Simulation summary

[optB88-vdW] LaBC (I4mm): density of states within about 0.4 eV of the Fermi level = 0.408 states/eV per atom
[r²SCAN] SrCaMg4 (No. 186) (remark: doubtful): density of states within about 0.4 eV of the Fermi level = 0.682 states/eV per atom
[r2SCAN+rVV10] HfTiSi4 (No. 38), substitutional gallium on the silicon site (site 3 of 4), 5% Ga-doped: density of states within about 0.4 eV of the Fermi level = 0.235 states/eV per atom
[optB88-vdW] BaPtSi3 (I4mm), neutral Pt vacancy, 25-atom cell: density of states within about 0.4 eV of the Fermi level = 0.322 states/eV per atom